DFT results

Na₄Al₂Sc₂Te₃Se₅ [Cm, monoclinic] by LDA (remark: doubtful: it includes the strain energy of another functional's geometry) -> mixing energy relative to Na₂AlScTe₄ and Na₂AlScSe₄ in the P2/m structure 25.01 meV atom⁻¹